DFT results

| formula | symmetry | system | theory | remark | result | measured |
|---|---|---|---|---|---|---|
| α-quartz SiO2 | - | silicon self-interstitial, spin magnetic moments of 0 and 1 μB in charge states +4 and +3, respectively, metastable in charge state +4 | HSE06 hybrid DFT | one charge is never the lowest (negative U); an unsure charge correction | E(+4/+3) - E_VBM 1.36 eV; E_CBM - E(+4/+3) 6.46 eV | - |
| rhombohedral GeTe | - | iridium substituting for germanium | HSE06 hybrid DFT | spin-orbit coupling matters here, and is left out; less sure for a partly filled d or f shell; this method missed its lab check | E(+1/−3) - E_VBM 0.33 eV; E_CBM - E(+1/−3) 0.40 eV | - |
| ZnO | - | antimony substituting for zinc | G₀W₀@r2SCAN + r2SCAN relaxation energies | an unsure finite-size correction; the host's gap may be too narrow; not converged with the cell's size; not checked against measurements | E(+3/+2) - E_VBM 1.33 eV | - |
| vacancy of Se beside a vacancy of Se in free-standing monolayer PdSe2 (pentagonal) | - | - | rev-vdW-DF2 | such values missed their lab check | E(−1/−2) - E_VBM 2.06 eV; E_CBM - E(−1/−2) -0.67 eV; defect level ε(-1/-2) with respect to the vacuum level -3.53 eV | - |
| GaP | - | titanium substituting for gallium, most stable geometry for each charge state | HSE06 hybrid DFT | not checked against measurements | E(0/−1) - E_VBM 1.54 eV; linear pressure coefficient of ε(0/-1) − E_VBM 6 meV/GPa; pressure derivative of the (0/-1) level depth below the conduction-band minimum -26 meV/GPa | GaP (F-43m): defect level below the conduction band 0.5 eV (for Ti, acceptor) |
| rhombohedral YOF | - | sodium substituting for yttrium | G₀W₀@r2SCAN + r2SCAN relaxation energies | a charge may not be stable; the host's gap may be too narrow; the carriers probably lie mostly on the host's atoms; not converged with the cell's size; not checked against measurements | E(0/−1) - E_VBM 2.39 eV; E(−1/−2) - E_VBM 1.74 eV | - |
| interstitial N inside the layer in free-standing monolayer WSi2N4 | - | - | r2SCAN+rVV10 with spin–orbit coupling | the same atoms are lower as another defect; such values missed their lab check | E(+1/0) - E_VBM -0.12 eV; E_CBM - E(+1/0) 2.35 eV; defect level ε(+1/0) with respect to the vacuum level -5.34 eV; E(0/−1) - E_VBM 0.83 eV; E_CBM - E(0/−1) 1.39 eV; defect level ε(0/-1) with respect to the vacuum level -4.38 eV | - |
| monoclinic B4C | Cm | interstitial titanium | DD-RSH-CAM | a lower state may be missing; less sure for a partly filled d or f shell; a charge may not be stable; this method missed its lab check | E(+4/+3) - E_VBM 0.12 eV; E_CBM - E(+4/+3) 3.89 eV | - |
| In_Bi in free-standing monolayer BiOCl | - | - | HSE06 hybrid DFT | such values missed their lab check | E(0/−2) - E_VBM 3.27 eV; E_CBM - E(0/−2) 0.50 eV; defect level ε(0/-2) with respect to the vacuum level -4.91 eV | - |
| corundum (Al2O3) | - | oxygen vacancy, most stable geometry for each charge state | HSE06 hybrid DFT | not checked against measurements | E(+1/0) - E_VBM 4.05 eV; linear pressure coefficient of ε(+1/0) − E_VBM -12 meV/GPa; pressure derivative of the (+1/0) level depth below the conduction-band minimum 63 meV/GPa | - |
| m-HfO2 | - | interstitial hydrogen complexed with nitrogen substituting for oxygen, 3-fold Hf-coordinated O site, mean distance 2.08 Å, total magnetic moment 1 μB for q = +3 and 0 μB for q = +2, metastable configuration for q = +2 | r2SCAN meta-GGA | one charge is never the lowest (negative U); it has rearranged away from the named sites; the pair isn't bound at some charges; this method missed its lab check | E(+3/+2) - E_VBM 1.15 eV; E_CBM - E(+3/+2) 3.44 eV | - |
| YAl3N4 | Cm | As on N's site, an ordered alloy, on the 2a site with 4 Al neighbours at a mean 2.02 Å | HSE06 hybrid DFT | a lower state may be missing; the host's gap may be too narrow | E(+3/+2) - E_VBM 0.44 eV; E_CBM - E(+3/+2) 3.30 eV; E(+2/0) - E_VBM 0.84 eV; E_CBM - E(+2/0) 2.90 eV | - |
| GaN | - | interstitial nickel, most stable geometry for each charge state | r2SCAN meta-GGA | not checked against measurements | E(+2/+1) - E_VBM 0.73 eV; linear pressure coefficient of ε(+2/+1) − E_VBM 10 meV/GPa; pressure derivative of the (+2/+1) level depth below the conduction-band minimum 25 meV/GPa | - |
| Co_i in a-SiOCN:H (11% H) | - | mean over the most stable site of each cell | DD-PBE0 on r2SCAN geometries | not checked against measurements; the glass is a bond-switching model; this method may prefer other sites | E(+2/+1) - E_VBM 2.96 eV | - |
| substitutional Mo on the Se site of freestanding single-layer Janus MoSSe (2H phase) | - | - | r2SCAN+rVV10 | such values missed their lab check | E(+1/0) - E_VBM 0.38 eV; E_CBM - E(+1/0) 1.29 eV; defect level ε(+1/0) with respect to the vacuum level -5.50 eV; E(0/−1) - E_VBM 1.33 eV; E_CBM - E(0/−1) 0.34 eV; defect level ε(0/-1) with respect to the vacuum level -4.55 eV | - |
| rhombohedral perovskite LaAlO3 | - | oxygen vacancy complexed with the oxygen vacancy, most stable geometry for each charge state | HSE06 hybrid DFT | a doubtful electronic state; its two charges lie on unlike sites or axes; not checked against measurements | E(+2/+1) - E_VBM 3.70 eV | - |